Simulation summary

Formula; Space group; Method; Remark; Computed electronic band gap [eV]
La3Rh2Si3; Cmcm, No. 63; DFT (r2SCAN); -; 0.00
Sc4GeTeSe2; P2/m; hybrid DFT (HSE06); -; 0.00
Cs2ZnRu(CN)6; Fm-3m, No. 225; DFT (r2SCAN); -; 4.94
Cs2DyNp3O12; R-3m; hybrid DFT (HSE06); 4f levels left out; 0.00